| Formula | Symmetry | Method | Elastic tensor component C11 [GPa] | Elastic tensor component C12 [GPa] | Elastic tensor component C44 [GPa] |
|---|---|---|---|---|---|
| Co₇Zr₄Si₆ | Im-3m | r²SCAN | 317 | 125 | 150 |